Relaxed structures from a DFT study of interstitial O near the interface of SiO2 on 4H-SiC(11-20)

They can include metastable forms and reference structures, such as a clean host or a free molecule. Learned potentials proposed many of the starting structures, and made any amorphous part.

A periodic cell (C80H4O58Si106, charge -1, net moment 1 μB), relaxed in r2SCAN:
248
Lattice="10.6618 0 0 0 10.0772 0 0.455 0.5969 26.1351" pbc="T T T"
C 8.106 2.107 0.524
Si 2.78 0.171 0.611
C 2.816 2.093 0.585
Si 8.104 0.218 0.731
Si 6.339 2.781 0.717
C 6.371 4.658 0.691
Si 4.601 5.209 0.677
Si 9.906 5.357 0.744
C 4.546 7.103 0.661
C 10.03 7.223 0.748
Si 6.341 7.658 0.702
C 1.057 9.521 0.737
C 6.399 9.546 0.655
Si 1.015 2.649 0.764
C 0.929 4.542 0.764
Si 1.147 7.681 0.879
Si 9.012 2.742 2.116
Si 0.111 0.183 2.211
Si 5.437 0.188 2.158
C 5.466 2.079 2.234
Si 3.701 2.694 2.168
C 3.691 4.576 2.212
C 9.018 4.631 2.237
Si 7.239 5.243 2.228
C 7.263 7.128 2.247
Si 3.709 7.731 2.24
Si 9.036 7.779 2.23
C 3.661 9.639 2.188
C 9.006 9.666 2.241
C 0.113 2.068 2.256
Si 1.913 5.181 2.263
C 1.972 7.052 2.365
Si 2.792 0.186 3.735
C 2.791 2.079 3.729
C 8.128 2.104 3.712
C 6.345 9.638 3.725
Si 8.117 0.211 3.754
Si 1.008 2.696 3.779
Si 6.347 2.707 3.757
C 1.014 4.577 3.8
C 6.349 4.594 3.772
Si 4.577 5.217 3.754
Si 9.902 5.226 3.776
C 4.603 7.118 3.77
C 9.91 7.126 3.782
Si 1.028 7.733 3.812
Si 6.372 7.75 3.763
C 1.02 9.624 3.757
Si 0.127 0.182 5.296
Si 5.457 0.186 5.274
C 0.124 2.074 5.317
C 5.459 2.079 5.301
Si 3.681 2.7 5.276
Si 9.011 2.708 5.275
C 3.685 4.59 5.301
C 9.014 4.595 5.312
Si 1.909 5.218 5.319
Si 7.237 5.224 5.301
C 1.916 7.114 5.341
C 7.247 7.121 5.309
Si 3.693 7.74 5.296
Si 9.018 7.747 5.306
C 3.681 9.63 5.285
C 9.007 9.639 5.298
Si 2.793 0.182 6.825
Si 8.123 0.186 6.831
C 2.791 2.077 6.825
C 8.122 2.081 6.829
Si 6.344 2.702 6.837
C 6.35 4.591 6.845
Si 4.575 5.22 6.836
Si 9.905 5.222 6.843
C 4.58 7.115 6.835
C 9.91 7.119 6.847
Si 6.354 7.742 6.833
C 1.015 9.629 6.843
C 6.345 9.631 6.824
Si 1.013 2.7 6.85
C 1.019 4.588 6.86
Si 1.024 7.74 6.858
C 5.455 2.077 8.382
C 10.785 2.078 8.399
Si 3.677 2.698 8.364
Si 9.009 2.702 8.374
C 3.687 4.587 8.38
C 9.018 4.59 8.381
Si 1.911 5.218 8.392
Si 7.242 5.22 8.377
C 1.915 7.115 8.393
C 7.246 7.116 8.37
Si 3.691 7.737 8.365
Si 9.021 7.741 8.377
C 3.68 9.626 8.369
C 9.01 9.63 8.375
Si 5.456 10.259 8.364
Si 10.787 10.261 8.382
C 2.784 2.069 9.898
C 8.117 2.076 9.918
Si 1.01 2.7 9.945
Si 6.34 2.698 9.925
C 1.026 4.587 9.938
C 6.357 4.586 9.921
Si 4.58 5.214 9.917
Si 9.913 5.219 9.913
C 4.587 7.108 9.893
C 9.919 7.114 9.913
Si 1.029 7.739 9.925
Si 6.362 7.738 9.899
C 1.008 9.632 9.927
C 6.342 9.628 9.906
Si 2.787 10.253 9.908
Si 8.12 10.257 9.91
Si 3.664 2.689 11.43
C 9.032 4.588 11.45
C 7.277 7.113 11.424
Si 3.7 7.722 11.421
C 3.673 9.613 11.448
C 9.003 9.63 11.449
Si 5.439 10.261 11.442
C 5.441 2.076 11.471
C 10.77 2.089 11.512
Si 9 2.699 11.458
C 3.694 4.571 11.46
Si 1.926 5.218 11.475
Si 7.254 5.216 11.451
C 1.926 7.112 11.457
Si 9.049 7.742 11.451
Si 10.778 10.266 11.472
C 2.732 2.045 12.914
C 4.645 7.045 12.892
Si 6.382 7.746 12.93
C 8.082 2.053 12.992
Si 6.329 2.697 13.027
C 6.376 4.578 13.008
Si 4.595 5.167 13.007
Si 9.948 5.236 12.969
C 9.954 7.119 12.996
Si 1.072 7.749 13.012
C 0.994 9.626 13.009
C 6.302 9.637 12.97
Si 2.759 10.241 12.984
Si 8.082 10.232 12.984
Si 1.014 2.731 13.07
C 1.081 4.628 13.051
Si 3.565 2.606 14.44
Si 8.968 2.733 14.447
Si 3.856 7.689 14.393
C 5.351 2.049 14.55
C 9.033 4.611 14.475
Si 7.285 5.307 14.484
C 2.074 7.211 14.536
C 7.263 7.165 14.463
Si 9.021 7.7 14.523
C 3.713 9.53 14.47
C 8.986 9.558 14.466
Si 10.696 10.216 14.52
C 10.713 2.035 14.601
C 3.727 4.506 14.606
Si 1.99 5.331 14.608
Si 5.439 10.235 14.555
H 8.492 9.932 15.371
H 2.87 2.084 15.632
O 4.771 7.279 15.721
O 0.955 5.045 15.83
O 6.441 5.008 15.848
O 9.701 6.913 15.843
O 3.059 9.488 15.801
O 6.198 9.491 15.803
O 5.479 2.686 15.87
Si 10.007 5.3 15.923
Si 6.311 7.845 15.925
O 0.559 9.456 15.869
O 8.43 2.336 15.961
O 0.315 2.412 16.02
Si 5.003 4.277 16.01
Si 1.792 8.406 15.976
Si 9.651 2.778 16.97
O 9.591 4.404 17.224
O 7.051 7.525 17.309
O 1.696 7.601 17.359
O 4.429 4.574 17.476
O 9.603 2.016 18.358
Si 7.258 7.922 18.887
Si 4.641 4.18 19.03
Si 1.825 7.712 18.971
O 8.733 8.569 19.092
O 3.401 8 19.187
O 6.007 8.91 19.203
O 3.945 2.762 19.286
O 6.209 4.087 19.37
O 0.72 8.785 19.461
O 7.082 6.516 19.677
O 3.963 10.36 19.705
O 1.546 6.332 19.785
Si 4.551 8.891 19.892
Si 9.347 1.969 19.96
O 3.927 5.263 19.973
Si 9.914 8.999 20.142
Si 3.381 1.634 20.273
O 1.77 1.754 20.281
O 7.84 2.364 20.337
O 9.694 0.493 20.45
O 10.269 3.052 20.721
Si 6.942 3.633 20.745
Si 2.571 5.573 20.796
Si 1.084 2.811 21.302
O 1.868 4.225 21.317
O 4.677 8.427 21.426
O 7.762 4.818 21.477
O 7.583 7.656 21.519
O 9.923 8.267 21.574
O 3.745 1.755 21.837
O 5.824 3.21 21.807
Si 7.205 6.2 22.097
O 3.03 6.475 22.067
O 5.627 6.131 22.453
Si 4.419 7.224 22.465
Si 5.022 2.166 22.716
O 1.072 2.211 22.812
Si 8.828 8.13 22.814
O 5.905 0.872 23.025
O 7.93 9.422 23.248
O 8.152 6.572 23.457
O 8.111 1.917 23.94
O 4.374 7.884 23.93
Si 7.194 0.571 23.962
O 10.041 3.686 24.015
O 10.027 8.203 24.004
O 4.532 2.874 24.068
Si 0.867 3.083 24.158
O 2.216 4.003 24.327
O 7.581 4.418 24.457
Si 8.653 3.215 24.746
Si 3.63 3.672 25.121
Si 7.86 5.906 25.214
Si 3.948 8.362 25.395
Si 10.253 8.95 25.385
O 6.446 10.467 25.424
O 4.294 5.111 25.514
O 0.939 9.928 25.514
O 3.846 10.002 25.474
O 0.768 2.437 25.645
O 9.429 5.639 25.607
O 7.511 7.528 25.557
O 9.135 10.116 25.559
H 6.001 2.857 25.743
O 2.465 7.742 25.717
H 1.91 5.527 26.026

A periodic cell (C80H4O58Si106, net moment 2 μB), relaxed in r2SCAN:
248
Lattice="10.6618 0 0 0 10.0772 0 0.455 0.5969 26.1351" pbc="T T T"
Si 2.831 0.159 0.626
C 2.83 2.073 0.603
C 8.098 2.086 0.574
C 4.565 7.059 0.641
C 6.44 9.459 0.633
Si 4.553 5.174 0.7
C 10.053 7.233 0.748
Si 6.381 7.548 0.671
Si 8.129 0.198 0.755
Si 1.033 2.633 0.795
Si 6.323 2.683 0.775
C 0.968 4.527 0.819
Si 9.965 5.353 0.786
C 1.098 9.524 0.757
Si 1.169 7.644 0.897
C 6.228 4.5 0.988
Si 9.022 2.714 2.147
Si 5.468 0.112 2.178
Si 3.707 2.655 2.195
C 7.287 7.084 2.248
Si 3.738 7.696 2.239
Si 9.055 7.759 2.245
C 3.688 9.597 2.2
Si 0.124 0.157 2.256
C 0.126 2.041 2.283
C 5.461 1.997 2.278
C 3.687 4.542 2.255
C 9.047 4.608 2.256
Si 1.925 5.153 2.31
Si 7.276 5.209 2.303
C 9.023 9.642 2.269
C 1.996 7.031 2.381
C 8.141 2.076 3.737
C 6.369 9.596 3.746
Si 2.815 0.155 3.752
Si 8.133 0.184 3.783
C 2.801 2.047 3.751
Si 1.022 2.669 3.808
Si 6.357 2.666 3.787
C 1.024 4.552 3.835
C 6.364 4.555 3.824
Si 4.594 5.186 3.781
Si 9.919 5.202 3.807
C 4.623 7.086 3.776
C 9.929 7.102 3.793
Si 1.047 7.708 3.834
Si 6.392 7.713 3.775
C 1.04 9.597 3.777
Si 0.141 0.16 5.32
Si 5.472 0.156 5.293
C 0.134 2.05 5.339
C 5.47 2.048 5.324
Si 3.694 2.674 5.297
Si 9.023 2.685 5.3
C 3.699 4.564 5.322
C 9.028 4.571 5.335
Si 1.925 5.194 5.348
Si 7.253 5.197 5.341
C 7.264 7.091 5.321
Si 3.711 7.713 5.307
Si 9.034 7.723 5.323
C 3.698 9.602 5.298
C 9.024 9.614 5.316
C 1.934 7.089 5.357
Si 2.806 0.161 6.839
C 2.802 2.055 6.839
C 8.132 2.059 6.847
C 4.595 7.093 6.844
Si 6.369 7.72 6.845
C 6.36 9.608 6.838
Si 8.134 0.166 6.851
Si 1.026 2.681 6.871
Si 6.355 2.68 6.858
C 1.032 4.568 6.88
C 6.361 4.567 6.872
Si 4.588 5.199 6.856
Si 9.92 5.203 6.864
C 9.925 7.099 6.859
Si 1.038 7.72 6.873
C 1.03 9.609 6.858
C 5.463 2.058 8.397
C 10.793 2.062 8.413
Si 3.686 2.682 8.377
Si 9.019 2.687 8.39
C 3.697 4.57 8.394
C 9.028 4.574 8.396
Si 1.923 5.204 8.409
Si 7.254 5.205 8.396
C 1.928 7.099 8.403
C 7.259 7.099 8.379
Si 3.702 7.721 8.374
Si 9.033 7.725 8.389
C 3.691 9.609 8.379
C 9.021 9.614 8.388
Si 5.466 10.242 8.377
Si 10.796 10.246 8.396
C 2.79 2.058 9.907
C 8.123 2.064 9.931
Si 6.349 2.688 9.935
C 1.035 4.576 9.949
C 6.365 4.574 9.934
Si 4.59 5.205 9.926
Si 9.923 5.209 9.925
C 4.598 7.097 9.897
C 9.93 7.103 9.922
Si 1.038 7.729 9.933
Si 6.372 7.727 9.905
C 1.017 9.621 9.936
C 6.351 9.616 9.915
Si 2.794 10.243 9.916
Si 8.127 10.246 9.922
Si 1.016 2.691 9.956
Si 3.669 2.686 11.434
C 7.287 7.106 11.425
Si 3.707 7.717 11.421
Si 5.445 10.254 11.446
C 5.444 2.069 11.48
C 10.775 2.083 11.522
Si 9.004 2.695 11.469
C 3.7 4.566 11.464
C 9.039 4.581 11.459
Si 1.934 5.213 11.481
Si 7.263 5.211 11.458
C 1.934 7.107 11.459
Si 9.057 7.737 11.458
C 3.68 9.608 11.453
C 9.01 9.624 11.457
Si 10.784 10.261 11.479
C 2.738 2.045 12.919
C 4.653 7.045 12.887
Si 6.39 7.742 12.926
C 8.083 2.051 13.009
Si 6.332 2.7 13.024
C 6.381 4.575 13.011
Si 4.602 5.168 13.005
Si 9.957 5.236 12.976
C 9.96 7.118 12.999
Si 1.077 7.75 13.01
C 0.998 9.627 13.012
C 6.308 9.636 12.971
Si 2.761 10.243 12.984
Si 8.089 10.231 12.993
Si 1.016 2.733 13.076
C 1.087 4.627 13.054
Si 3.556 2.622 14.444
Si 3.859 7.689 14.382
Si 8.975 2.737 14.464
C 9.043 4.615 14.479
Si 7.299 5.307 14.482
C 2.08 7.217 14.523
C 7.269 7.164 14.453
Si 9.027 7.704 14.525
C 3.711 9.539 14.472
C 8.99 9.561 14.473
Si 10.702 10.22 14.526
C 10.722 2.04 14.608
C 5.352 2.054 14.576
C 3.732 4.514 14.599
Si 1.995 5.339 14.606
Si 5.45 10.235 14.553
H 8.5 9.934 15.38
H 2.871 2.099 15.642
O 4.767 7.274 15.703
O 6.457 4.999 15.841
O 0.963 5.058 15.827
O 9.706 6.924 15.843
O 3.064 9.49 15.791
O 6.2 9.49 15.794
O 5.485 2.699 15.865
Si 10.016 5.315 15.928
Si 6.304 7.844 15.9
O 0.568 9.462 15.87
O 8.448 2.345 15.98
O 0.33 2.427 16.016
Si 5 4.312 16.005
Si 1.792 8.404 15.969
Si 9.675 2.799 16.983
O 9.601 4.426 17.226
O 7.023 7.524 17.278
O 1.687 7.564 17.322
O 4.421 4.664 17.445
O 9.661 2.063 18.378
Si 7.087 7.962 18.844
Si 1.739 7.741 18.937
Si 4.491 4.216 18.998
O 3.66 2.851 19.097
O 8.611 8.458 19.104
O 5.898 9.048 19.093
O 3.307 8.057 19.177
O 0.599 8.821 19.312
O 6.002 3.967 19.448
O 6.588 6.661 19.648
O 3.848 10.455 19.574
O 1.435 6.387 19.782
Si 4.449 9.001 19.817
O 3.791 5.295 19.947
Si 9.306 1.979 19.962
Si 9.825 8.983 20.078
Si 3.303 1.724 20.179
O 7.803 2.421 20.276
O 9.548 0.467 20.381
O 1.704 1.76 20.366
Si 6.922 3.68 20.747
O 10.195 3.016 20.821
Si 2.459 5.633 20.797
O 7.709 5.015 21.2
Si 6.936 6.456 21.235
Si 1.031 2.842 21.358
O 1.765 4.285 21.352
O 4.557 8.606 21.38
O 9.987 8.295 21.517
O 7.623 7.839 21.602
O 3.882 1.942 21.665
O 6.046 3.282 22.03
O 2.951 6.575 22.028
O 5.577 6.288 22.135
Si 4.359 7.33 22.358
Si 5.078 2.202 22.698
Si 8.881 8.153 22.745
O 1.092 2.232 22.867
O 5.873 0.844 23.022
O 8.606 6.606 23.339
O 8.026 9.457 23.354
O 4.377 7.872 23.888
O 10.178 8.36 23.942
Si 7.173 0.569 23.954
O 7.994 1.982 24.013
O 9.997 3.647 24.047
O 4.472 2.811 24.063
Si 0.845 3.095 24.2
O 2.189 4.023 24.387
O 7.618 4.547 24.631
Si 8.617 3.232 24.817
Si 8.272 6.052 24.774
Si 3.622 3.646 25.122
Si 3.969 8.338 25.362
Si 10.316 8.985 25.364
O 6.455 10.418 25.435
O 4.31 5.073 25.52
O 3.865 9.976 25.487
O 9.597 5.62 25.598
O 7.517 7.288 25.569
O 1.022 9.965 25.572
O 9.248 10.181 25.593
O 0.751 2.445 25.687
O 2.477 7.741 25.72
H 6.013 2.825 25.751
H 1.947 5.509 26.077

A periodic cell (C80H4O58Si106), relaxed in r2SCAN:
248
Lattice="10.6618 0 0 0 10.0772 0 0.455 0.5969 26.1351" pbc="T T T"
Si 2.807 0.154 0.625
C 2.817 2.076 0.599
C 8.087 2.08 0.587
C 4.556 7.071 0.641
C 6.428 9.464 0.641
Si 4.507 5.202 0.682
C 10.052 7.247 0.745
Si 6.369 7.556 0.688
Si 8.123 0.183 0.76
Si 1.02 2.642 0.798
Si 6.315 2.641 0.775
C 0.974 4.536 0.82
Si 9.981 5.379 0.777
C 1.091 9.526 0.767
Si 1.171 7.682 0.887
C 6.176 4.472 1.06
Si 5.456 0.101 2.182
Si 0.127 0.171 2.233
Si 3.688 2.651 2.192
Si 9.02 2.718 2.155
C 9.047 4.616 2.241
Si 3.722 7.708 2.245
Si 9.067 7.774 2.239
C 3.678 9.607 2.2
C 5.444 2.001 2.288
C 0.116 2.056 2.284
C 3.7 4.54 2.257
Si 1.918 5.173 2.305
Si 7.305 5.242 2.311
C 7.282 7.099 2.256
C 9.018 9.651 2.27
C 1.989 7.036 2.376
C 2.79 2.056 3.748
C 8.134 2.085 3.736
C 6.363 9.607 3.748
Si 2.802 0.161 3.753
Si 8.133 0.189 3.783
Si 1.01 2.678 3.808
Si 6.353 2.661 3.792
C 1.027 4.56 3.828
C 6.344 4.553 3.803
Si 4.581 5.203 3.787
Si 9.922 5.216 3.803
C 4.617 7.097 3.774
C 9.925 7.112 3.791
Si 1.044 7.721 3.829
Si 6.385 7.726 3.784
C 1.031 9.609 3.772
Si 0.137 0.168 5.317
Si 5.464 0.163 5.297
C 0.128 2.059 5.336
C 5.462 2.057 5.322
Si 3.684 2.683 5.297
Si 9.018 2.692 5.303
C 3.692 4.574 5.317
C 9.027 4.58 5.325
Si 1.917 5.207 5.348
Si 7.261 5.214 5.338
C 7.26 7.101 5.318
Si 3.702 7.725 5.311
Si 9.033 7.735 5.323
C 3.69 9.613 5.295
C 9.018 9.624 5.315
C 1.927 7.101 5.352
Si 2.798 0.17 6.84
C 2.795 2.066 6.835
C 8.126 2.07 6.843
C 4.589 7.104 6.839
Si 6.362 7.731 6.848
C 6.353 9.618 6.835
Si 8.129 0.175 6.851
Si 1.018 2.69 6.871
Si 6.35 2.687 6.86
C 1.026 4.578 6.874
C 6.355 4.575 6.854
Si 4.581 5.211 6.856
Si 9.916 5.215 6.864
C 9.919 7.109 6.856
Si 1.033 7.732 6.874
C 1.022 9.62 6.854
C 5.457 2.069 8.392
C 10.787 2.072 8.409
Si 3.68 2.692 8.379
Si 9.013 2.696 8.392
C 3.691 4.58 8.388
C 9.023 4.584 8.388
Si 1.917 5.214 8.409
Si 7.251 5.216 8.393
C 1.921 7.109 8.399
C 7.253 7.109 8.374
Si 3.695 7.732 8.375
Si 9.027 7.736 8.39
C 3.684 9.62 8.375
C 9.014 9.624 8.385
Si 5.459 10.252 8.378
Si 10.79 10.255 8.396
C 2.785 2.068 9.903
C 8.118 2.075 9.926
Si 6.342 2.697 9.939
C 1.029 4.586 9.943
C 6.358 4.584 9.922
Si 4.584 5.214 9.927
Si 9.917 5.219 9.925
C 4.591 7.107 9.892
C 9.923 7.113 9.917
Si 1.031 7.74 9.933
Si 6.365 7.738 9.905
C 1.01 9.631 9.932
C 6.344 9.627 9.91
Si 2.787 10.253 9.917
Si 8.12 10.257 9.922
Si 1.011 2.699 9.957
Si 3.664 2.694 11.438
C 7.279 7.117 11.419
Si 3.699 7.727 11.421
C 3.672 9.618 11.449
Si 5.437 10.267 11.446
C 5.44 2.081 11.476
C 10.769 2.093 11.515
Si 9 2.704 11.47
C 3.694 4.575 11.458
C 9.032 4.591 11.452
Si 1.928 5.222 11.481
Si 7.256 5.221 11.456
C 1.927 7.116 11.454
Si 9.049 7.747 11.456
C 9.002 9.634 11.454
Si 10.776 10.271 11.478
C 2.731 2.054 12.915
C 4.645 7.053 12.881
Si 6.379 7.756 12.922
C 8.081 2.063 13
Si 6.327 2.708 13.036
C 1.079 4.636 13.049
C 6.375 4.587 13.002
Si 4.595 5.177 13.005
Si 9.95 5.244 12.972
C 9.952 7.127 12.994
Si 1.068 7.758 13.008
C 0.99 9.635 13.008
C 6.298 9.649 12.967
Si 8.078 10.243 12.99
Si 2.753 10.252 12.985
Si 1.013 2.74 13.074
Si 3.56 2.623 14.445
C 7.261 7.177 14.444
Si 3.845 7.703 14.375
Si 8.969 2.746 14.457
C 9.034 4.624 14.473
Si 7.289 5.32 14.476
C 2.068 7.222 14.519
Si 9.017 7.716 14.52
C 3.705 9.543 14.463
C 8.982 9.572 14.467
Si 10.692 10.23 14.521
C 10.714 2.05 14.602
C 5.345 2.07 14.558
C 3.723 4.523 14.595
Si 1.989 5.345 14.603
Si 5.428 10.254 14.551
H 8.489 9.943 15.374
H 2.858 2.103 15.633
O 4.757 7.285 15.693
O 6.448 5.018 15.834
O 0.953 5.064 15.822
O 9.695 6.933 15.838
O 3.055 9.491 15.793
O 6.189 9.505 15.786
O 5.457 2.711 15.879
Si 10.007 5.323 15.921
Si 6.29 7.859 15.886
O 0.557 9.469 15.865
O 0.324 2.434 16.014
O 8.44 2.354 15.975
Si 4.998 4.314 16.001
Si 1.783 8.412 15.961
Si 9.668 2.809 16.973
O 9.591 4.434 17.221
O 7.009 7.539 17.267
O 1.667 7.576 17.321
O 4.423 4.694 17.443
O 9.656 2.072 18.373
Si 7.066 7.974 18.829
Si 1.714 7.759 18.931
Si 4.464 4.236 18.989
O 3.618 2.878 19.079
O 8.586 8.47 19.108
O 5.878 9.057 19.088
O 3.278 8.084 19.183
O 0.574 8.838 19.312
O 5.96 3.969 19.477
O 6.57 6.671 19.637
O 3.849 10.482 19.583
O 1.409 6.409 19.785
Si 4.431 9.019 19.813
O 3.763 5.316 19.941
Si 9.291 1.991 19.95
Si 9.801 8.997 20.076
Si 3.29 1.752 20.169
O 7.788 2.437 20.262
O 9.525 0.481 20.384
O 1.694 1.769 20.376
Si 6.91 3.689 20.75
O 10.178 3.026 20.819
Si 2.434 5.651 20.792
O 7.696 5.029 21.193
Si 6.914 6.464 21.221
Si 1.014 2.857 21.354
O 1.742 4.303 21.353
O 4.543 8.619 21.378
O 9.96 8.309 21.518
O 3.884 1.996 21.648
O 7.599 7.843 21.608
O 2.93 6.588 22.029
O 6.075 3.287 22.063
O 5.554 6.29 22.121
Si 4.342 7.338 22.348
Si 5.073 2.219 22.695
Si 8.855 8.16 22.744
O 1.071 2.248 22.867
O 5.843 0.849 23.033
O 8.569 6.605 23.343
O 7.988 9.454 23.365
O 4.376 7.876 23.884
O 10.14 8.357 23.944
Si 7.145 0.573 23.962
O 7.953 1.996 24.029
O 9.963 3.646 24.047
O 4.462 2.824 24.064
Si 0.821 3.104 24.2
O 2.169 4.032 24.389
O 7.601 4.561 24.748
Si 8.606 3.22 24.843
Si 8.298 6.057 24.784
Si 3.599 3.646 25.118
Si 3.954 8.351 25.349
Si 10.33 9.018 25.348
O 6.435 10.427 25.449
O 4.306 5.074 25.512
O 1.021 9.964 25.533
O 3.861 9.985 25.485
O 9.641 5.632 25.573
O 7.496 7.218 25.633
O 9.218 10.178 25.586
O 0.724 2.466 25.692
O 2.482 7.732 25.724
H 5.979 2.832 25.754
H 1.945 5.521 26.075

A periodic cell (C80H4O58Si106, charge -2), relaxed in r2SCAN:
248
Lattice="10.6618 0 0 0 10.0772 0 0.455 0.5969 26.1351" pbc="T T T"
C 8.12 2.118 0.518
Si 2.82 0.166 0.617
C 2.84 2.088 0.593
C 4.573 7.095 0.641
Si 8.121 0.235 0.729
Si 6.361 2.809 0.708
C 6.386 4.659 0.695
Si 4.642 5.193 0.658
Si 9.927 5.373 0.723
Si 6.376 7.646 0.687
C 6.426 9.538 0.651
Si 1.044 2.661 0.79
C 0.953 4.554 0.778
C 10.062 7.245 0.761
C 1.102 9.533 0.774
Si 1.18 7.687 0.899
Si 9.03 2.754 2.107
Si 0.137 0.196 2.227
Si 5.467 0.189 2.155
C 5.489 2.078 2.23
Si 3.727 2.698 2.167
C 3.709 4.579 2.209
C 9.04 4.643 2.224
Si 7.252 5.241 2.201
C 7.286 7.13 2.248
Si 3.742 7.728 2.229
Si 9.055 7.789 2.234
C 3.695 9.637 2.194
C 9.029 9.679 2.244
C 0.132 2.08 2.276
Si 1.937 5.185 2.27
C 2.003 7.055 2.379
Si 2.817 0.19 3.736
C 2.812 2.083 3.734
C 8.149 2.114 3.714
Si 4.601 5.218 3.747
C 6.37 9.643 3.729
Si 8.14 0.221 3.756
Si 1.028 2.705 3.79
Si 6.367 2.715 3.752
C 1.032 4.586 3.809
C 6.373 4.601 3.775
Si 9.918 5.233 3.769
C 4.627 7.121 3.771
C 9.931 7.135 3.788
Si 1.051 7.74 3.819
Si 6.396 7.753 3.761
C 1.043 9.631 3.77
Si 0.147 0.191 5.305
Si 5.479 0.193 5.274
C 0.142 2.082 5.328
C 5.479 2.086 5.304
Si 3.701 2.707 5.278
Si 9.028 2.717 5.277
C 3.704 4.598 5.303
C 9.033 4.604 5.314
Si 1.927 5.225 5.324
Si 7.254 5.231 5.301
C 7.266 7.128 5.315
Si 3.715 7.745 5.296
Si 9.037 7.755 5.311
C 3.703 9.636 5.29
C 9.027 9.648 5.305
C 1.936 7.121 5.351
Si 2.812 0.19 6.829
Si 8.14 0.196 6.837
C 2.809 2.086 6.83
C 8.139 2.091 6.835
Si 6.361 2.711 6.84
Si 4.592 5.228 6.839
Si 9.921 5.231 6.846
C 4.597 7.124 6.84
Si 6.372 7.75 6.838
C 6.363 9.64 6.831
Si 1.03 2.709 6.858
C 1.036 4.597 6.868
C 6.367 4.6 6.852
C 9.926 7.129 6.856
Si 1.042 7.749 6.866
C 1.033 9.638 6.853
Si 5.472 0.192 8.371
Si 10.801 0.194 8.39
C 5.47 2.087 8.389
C 10.799 2.088 8.408
Si 3.692 2.708 8.37
Si 9.022 2.712 8.382
C 3.701 4.597 8.386
C 9.032 4.601 8.388
Si 1.925 5.229 8.4
Si 7.255 5.231 8.384
C 1.929 7.125 8.403
C 7.26 7.126 8.381
Si 3.706 7.746 8.372
Si 9.035 7.751 8.386
C 3.694 9.636 8.376
C 9.024 9.641 8.384
C 2.797 2.081 9.905
C 8.129 2.088 9.928
Si 6.352 2.71 9.935
C 1.038 4.599 9.945
C 6.369 4.599 9.93
Si 4.592 5.226 9.925
Si 9.924 5.23 9.923
C 4.599 7.12 9.901
C 9.93 7.126 9.925
Si 6.375 7.75 9.913
Si 1.04 7.751 9.935
C 1.02 9.644 9.936
C 6.353 9.64 9.915
Si 2.8 10.264 9.916
Si 8.131 10.269 9.92
Si 1.021 2.711 9.954
Si 3.674 2.703 11.439
C 7.285 7.128 11.441
Si 3.711 7.735 11.433
C 5.453 2.09 11.482
C 10.779 2.102 11.521
Si 9.009 2.712 11.473
C 3.704 4.585 11.466
C 9.041 4.601 11.461
Si 1.935 5.231 11.484
Si 7.263 5.231 11.465
C 1.935 7.125 11.466
Si 9.057 7.755 11.466
C 3.682 9.627 11.457
C 9.011 9.643 11.46
Si 5.45 10.274 11.453
Si 10.787 10.278 11.482
C 2.739 2.059 12.919
C 4.653 7.061 12.902
C 8.093 2.069 13.011
Si 6.338 2.715 13.043
C 6.386 4.596 13.019
Si 4.604 5.184 13.016
Si 9.953 5.249 12.985
C 9.957 7.132 13.011
Si 1.077 7.761 13.023
Si 6.391 7.76 12.96
C 0.999 9.639 13.016
C 6.307 9.653 12.981
Si 8.087 10.246 12.999
Si 2.763 10.255 12.994
Si 1.021 2.745 13.081
C 1.086 4.641 13.057
Si 3.571 2.623 14.447
Si 3.864 7.704 14.408
Si 8.977 2.747 14.476
C 9.038 4.624 14.492
Si 7.289 5.33 14.506
C 2.079 7.223 14.54
C 7.261 7.186 14.5
Si 9.019 7.713 14.547
C 3.711 9.545 14.478
C 8.99 9.573 14.478
Si 10.7 10.229 14.529
C 10.724 2.049 14.615
C 5.354 2.067 14.56
C 3.731 4.524 14.605
Si 1.997 5.346 14.614
Si 5.439 10.251 14.569
H 8.495 9.944 15.384
H 2.869 2.102 15.634
O 4.769 7.298 15.729
O 0.963 5.05 15.832
O 3.055 9.497 15.808
O 6.193 9.52 15.811
O 5.462 2.703 15.884
O 6.446 5.006 15.859
Si 10.016 5.31 15.942
O 9.717 6.922 15.852
O 0.563 9.47 15.874
O 8.455 2.344 15.994
O 0.336 2.414 16.034
Si 4.997 4.302 16.021
Si 6.31 7.872 16.006
Si 1.788 8.412 15.986
Si 9.682 2.779 17.005
O 9.614 4.408 17.24
O 1.651 7.588 17.348
O 6.998 7.586 17.386
O 4.393 4.627 17.462
O 9.67 2.029 18.4
O 3.546 2.764 19.033
Si 4.453 4.094 18.987
Si 1.743 7.637 18.972
O 8.686 8.306 19.02
Si 7.076 7.833 19.099
O 3.313 7.925 19.21
O 5.879 8.977 19.187
O 5.935 3.683 19.418
O 6.313 6.374 19.426
O 0.622 8.669 19.494
O 3.77 10.354 19.531
O 1.459 6.222 19.724
Si 4.419 8.925 19.843
Si 9.307 1.849 19.981
O 3.804 5.124 20.027
Si 3.269 1.637 20.145
Si 9.772 8.82 20.114
O 7.801 2.28 20.293
O 1.679 1.654 20.399
O 9.545 10.405 20.375
Si 6.892 3.534 20.713
Si 2.448 5.514 20.808
O 10.171 2.87 20.885
Si 6.727 6.298 21.028
O 7.349 7.765 20.997
O 7.619 4.927 21.08
Si 1.018 2.731 21.401
O 1.719 4.19 21.375
O 4.438 8.584 21.427
O 3.91 1.876 21.604
O 9.784 8.113 21.569
O 6.05 3.212 22.036
O 2.891 6.502 22.023
O 5.496 6.226 22.104
Si 4.293 7.279 22.37
Si 5.064 2.144 22.69
O 1.134 2.139 22.911
O 5.873 0.801 23.028
Si 8.925 8.095 22.955
O 7.958 9.386 23.229
O 8.258 6.678 23.409
O 8.082 1.902 23.945
O 4.344 7.815 23.899
Si 7.194 10.608 23.94
O 4.44 2.776 24.033
O 10.055 3.641 24.007
O 10.196 8.31 24.006
Si 0.881 3.067 24.206
O 2.209 4.015 24.367
O 7.64 4.46 24.407
Si 8.642 3.219 24.72
Si 7.996 6.014 24.956
Si 3.643 3.649 25.114
Si 3.966 8.341 25.369
Si 10.319 9.002 25.421
O 6.465 10.436 25.418
O 4.329 5.076 25.501
O 7.576 7.559 25.548
O 3.862 9.984 25.472
O 9.501 5.68 25.552
O 0.994 9.972 25.553
O 9.177 10.141 25.564
O 0.769 2.447 25.698
H 6.029 2.869 25.728
O 2.478 7.745 25.728
H 1.946 5.527 26.042
